Calculated properties

Ga4Nb2Ti(101) surface [I4/mmm], d_slab = 4.2 Å / r2SCAN meta-GGA / avg. NN distance rNN 2.599 Å / distance between the top and bottom atomic planes of the slab 2.372 Å / separation of the closest pair of atoms 2.521 Å